AM05 predicts that Ti₂AgAl₃ (Cmmm) (+1.5% biaxial strain in the (010) plane) has an average DOS within approximately ±0.2 eV of the Fermi level of 0.525 states/eV per atom.
PET-OMat-S (machine-learned potential) gives Ag₂SnS₂Se (Cmc2₁) a min. optical phonon freq. at Γ (imag. as negative) of 28.58 cm-1, a direction-averaged lattice contribution to the thermal conductivity at room temperature of 0.477 W/m·K and an average κL at room temperature (isotopically pure) of 0.478 W/m·K.
HSE12s gives TaPO₅ (P4/nmm) (at 10 GPa) a calculated lowest direct bandgap of 6.250 eV.
r2SCAN meta-GGA gives NaIrF₆ (R-3) (-1.5% uniaxial strain along [1-100]) a uniaxial normal stress (compression negative) of -0.198 GPa.